Crystal & Space group & System & Functional & Remark & Result \\
\hline
tungstenite (WS$_2$) & P6$_3$/mmc, hexagonal & Cl at the S position (ClS), 2H polytype, at the measured lattice, charge +1, atom: S with 3 W at 2.40 Å, 3.2 Å from the defect & PBEsol ΔSCF on r2SCAN geometries & such values missed their lab check, which had only other elements & ΔE$_B$(S 2p) relative to the perfect crystal 0.51 eV \\
Si & - & defect pair of a substitutional N atom and a substitutional S atom (NSi–SSi), charge +1, atom: S with 3 Si at 2.31 Å, part of the defect & HSE06 ΔSCF on r2SCAN geometries & such values missed their lab check, which had only other elements; one k-point can split like atoms by about 0.3 eV; less sure, as charge may have moved towards the hole & S 2p binding energy minus that of sulfur substituting for silicon in charge state 0 0.54 eV \\
2H-MoS$_2$ & - & N at the S position (NS), 2H polytype, at the measured lattice, charge -1, atom: S with 3 Mo at 2.41 Å and 1 N at 2.74 Å, 2.7 Å from the defect & PBEsol ΔSCF on r2SCAN geometries & such values missed their lab check, which had only other elements & ΔE$_B$(S 2p) relative to the perfect crystal -0.56 eV \\